[r²SCAN+rVV10] La3ScCo4Ge2Si2 [I4mm] (remark: doubtful: the cell and its end members may not have kept one structure): E_mix (ref. La2Co2GeSi and Sc2Co2GeSi, both P4mm) = 43.26 meV/atom